First-principles data

compound & system & method & remark & s-projected atomic spin population (PAW sphere) [electrons] & spin-up minus spin-down p occupancy of the atom's PAW sphere [electrons] \\
\hline
reduced-density amorphous InGaZnO₄ (ρ = 5.24 g cm⁻³) & O atom (neighbours Zn at 1.97 Å (which has 4 O), In at 2.04 Å (5 O), In at 2.05 Å (3 O); 5.2 Å from the defect) at an O vacancy holding one H (charge 0; as H on metal; the missing O was bonded to 2 Ga and 2 Zn; nearest metals Ga at 1.7 Å, Zn at 2.5 Å, Ga at 2.9 Å, In at 3.3 Å and Zn at 3.5 Å) & r²SCAN & a learned potential made the glass; this form is never the stable one in HSE06 & 0.008 & 0.070 \\